Computed values

gaseous ICN, name: cyanogen iodide; B2GP-PLYP-D3(BJ)//ωB97X-D3(BJ); vertical ionization energy 10.81 eV; adiabatic ionization energy 10.79 eV
gaseous SnHF, name: fluorohydridotin; r2SCAN-D4//ωB97X-D3(BJ) (remark: not checked against measurements); vertical ionization energy 9.37 eV; adiabatic ionization energy 9.22 eV; vertical electron affinity 1.18 eV; adiabatic electron affinity 1.28 eV; anion vertical detachment energy 1.32 eV
gaseous Se(CF3)Cl, name: chloro(trifluoromethyl)selenium; B2GP-PLYP-D3(BJ)//ωB97X-D3(BJ) (remark: not checked against measurements); vertical ionization energy 9.84 eV; adiabatic ionization energy 9.61 eV; vertical electron affinity 0.63 eV; adiabatic electron affinity 2.09 eV; anion vertical detachment energy 3.44 eV
gaseous HfMe4, name: tetramethylhafnium; CCSD(T)//ωB97X-D3(BJ) (remark: not checked against measurements); vertical ionization energy 9.55 eV; adiabatic ionization energy 8.79 eV
gaseous MoOCl(OEt), name: chloro(ethoxo)oxomolybdenum; B2GP-PLYP-D3(BJ)//ωB97X-D3(BJ) (remark: not checked against measurements); vertical ionization energy 8.21 eV; adiabatic ionization energy 7.83 eV; vertical electron affinity 1.30 eV; adiabatic electron affinity 1.47 eV; anion vertical detachment energy 1.59 eV
gaseous SiH3(OPh), name: (phenoxy)silane; PBE0-D3(BJ)//ωB97X-D3(BJ) (remark: not checked against measurements); vertical ionization energy 8.50 eV; adiabatic ionization energy 8.15 eV
gaseous InCl3(py), name: trichloro(pyridine)indium; ωB97M-V//ωB97X-D3(BJ) (remark: not checked against measurements); vertical ionization energy 10.74 eV; adiabatic ionization energy 9.70 eV; vertical electron affinity 0.79 eV; adiabatic electron affinity 1.34 eV; anion vertical detachment energy 1.70 eV
gaseous SnO(OH)2, name: dihydroxooxotin; B2GP-PLYP-D3(BJ)//ωB97X-D3(BJ) (remark: not checked against measurements); vertical ionization energy 10.24 eV; adiabatic ionization energy 9.80 eV; vertical electron affinity 1.00 eV; adiabatic electron affinity 1.97 eV; anion vertical detachment energy 3.43 eV
gaseous WOBr, name: bromooxotungsten; CCSD(T)//ωB97X-D3(BJ) (remark: not checked against measurements); vertical ionization energy 8.91 eV; adiabatic ionization energy 8.40 eV; vertical electron affinity 1.80 eV
gaseous SiH2(iPr), name: dihydrido(isopropyl)silicon; r2SCAN-D4//ωB97X-D3(BJ) (remark: not checked against measurements); vertical ionization energy 8.13 eV; adiabatic ionization energy 7.04 eV; vertical electron affinity 0.60 eV; anion vertical detachment energy 1.58 eV
gaseous AlH, name: aluminium monohydride; PBE0-D3(BJ)//ωB97X-D3(BJ); vertical ionization energy 8.13 eV; adiabatic ionization energy 8.13 eV
gaseous AlH(OH), name: hydrido(hydroxo)aluminium; CCSD(T)//ωB97X-D3(BJ) (remark: not checked against measurements); vertical ionization energy 7.88 eV; adiabatic ionization energy 7.05 eV; vertical electron affinity 0.84 eV; adiabatic electron affinity 1.10 eV; anion vertical detachment energy 1.49 eV
gaseous CF4, name: carbon tetrafluoride; ωB97M-V//ωB97X-D3(BJ) (remark: unsure, as CCSD(T) disagrees; may be wrong, to judge by measurements); vertical ionization energy 15.80 eV
gaseous MnCl, name: manganese monochloride; PBE0-D3(BJ)//ωB97X-D3(BJ) (remark: not checked against measurements); vertical ionization energy 8.01 eV; adiabatic ionization energy 7.86 eV; vertical electron affinity 1.15 eV; adiabatic electron affinity 1.21 eV; anion vertical detachment energy 1.30 eV
gaseous Ga(dmae), name: (2-dimethylaminoethoxo)gallium; r2SCAN-D4//ωB97X-D3(BJ) (remark: not checked against measurements); vertical ionization energy 7.68 eV; adiabatic ionization energy 7.38 eV
gaseous CuCp(CO), name: carbonyl(cyclopentadienyl)copper; PBE0-D3(BJ)//ωB97X-D3(BJ) (remark: not checked against measurements); vertical ionization energy 8.02 eV; adiabatic ionization energy 7.85 eV